* tungsten disulfide (WS2), tungsten recoil atom, 2H polytype, bonded to 6 S, 150-atom cell at 0 K, at r2SCAN+rVV10's lattice, kicked along [-1 0.52 0.48 0.11], 36° from pointing at a bonded neighbour, on a line that passes 0.9 Å from the W atom 3.0 Å ahead, one trajectory after a recoil of 35.7 eV: PBEsol on r2SCAN geometries (remark: not checked against measurements; run without spin, though a magnetic state lies lower) E_stored (relaxed defect configuration) 8.10 eV
* boron nitride (BN), nitrogen recoil atom, hexagonal BN structure, bonded to 3 B, 192-atom cell at 0 K, at r2SCAN+rVV10's lattice, kicked along [0.76 -1 0.24 -0.22], 24° from pointing at a bonded neighbour, on a line that passes 0.6 Å from the B atom 1.3 Å ahead, one trajectory after a recoil of 32.6 eV: PBEsol on r2SCAN geometries (remark: not checked against measurements) E_stored (relaxed defect configuration) 8.77 eV
* cubic gallium antimonide (GaSb) [F-43m, no. 216], gallium recoil atom, bonded to 4 Sb, 144-atom cell at 0 K, kicked along [0.27 -0.77 1], 48° from pointing at a bonded neighbour, on a line that passes 1.1 Å from the Ga atom 4.2 Å ahead, one trajectory after a recoil of 7.57 eV: RPBE on r2SCAN geometries (remark: not checked against measurements) E_stored (relaxed defect configuration) 3.14 eV
* alumina (Al2O3), aluminum recoil atom, corundum structure, bonded to 6 O, 190-atom cell at 0 K, kicked about 3° off [000-1], 61° from pointing at a bonded neighbour, on a line that passes 0.2 Å from the Al atom 3.8 Å ahead, one trajectory after a recoil of 15.7 eV: PBEsol on r2SCAN geometries (remark: not checked against measurements) E_stored (relaxed defect configuration) 2.28 eV
* disilicon dinitride oxide (Si2N2O), nitrogen recoil atom, sinoite structure, axes c < b < a, bonded to 3 Si, 200-atom cell at 0 K, kicked along [-0.82 0.89 1], 38° from pointing at a bonded neighbour, on a line that passes 1.0 Å from the O atom 2.5 Å ahead, one trajectory after a recoil of 20.6 eV: PBEsol on r2SCAN geometries (remark: not checked against measurements) E_stored (relaxed defect configuration) 9.67 eV